DFT results

formula & space group & case & method & remark & cell volume per atom [Å³/atom] \\
\hline
orthorhombic Cs$_{2}$Rb$_{2}$NiPdSe$_{4}$ & Pmm2 & - & r²SCAN & - & 31 \\
hexagonal Mn$_{3}$Ge & P6$_{3}$/mmc & pressurized to 16 GPa & r²SCAN & doubtful & 11 \\
Sc4CoAu2Ga & R-3m & - & HSE & - & 18 \\
cubic Sc$_{2}$Ni$_{6}$B & Fm$\bar{3}$m & +0.8% axial strain in the [110] direction & HSE & - & 12 \\